Simulation summary

Task: estimate the band alignment in G0W0 (on r2SCAN's bands) result for the (110) surface plane of francium astatide (space group Pm-3m).
Answer: ionisation energy by G0W0 at the most stable face 6.62 eV and electron affinity by G0W0 at the most stable face 1.91 eV